First-principles data

r2SCAN gives an Ir substitutional on Ta in orthorhombic tantalum(V) nitride (on the 8f site with 6 N neighbours at a mean 2.09 Å) a d_NN(Ir–N) at q = +6 of 1.77 angstrom, an off-center displacement of Ir (charge state +6) of 0.27 angstrom, a d_NN(Ir–N) at q = +5 of 1.83 angstrom, an off-center displacement of Ir (charge state +5) of 0.22 angstrom, a d_NN(Ir–N) at q = +4 of 1.89 angstrom and an off-center displacement of Ir (charge state +4) of 0.16 angstrom.
HSE06 gives an Ir substitutional on B in Al7BN8 in Cm (an ordered alloy) a d_NN(Ir–N) at q = +2 of 1.91 angstrom, an off-center displacement of Ir (charge state +2) of 0.31 angstrom, a d_NN(Ir–N) at q = +1 of 2.00 angstrom, an off-center displacement of Ir (charge state +1) of 0.33 angstrom, a d_NN(Ir–N) at q = 0 of 2.08 angstrom and an off-center displacement of Ir (charge state 0) of 0.32 angstrom.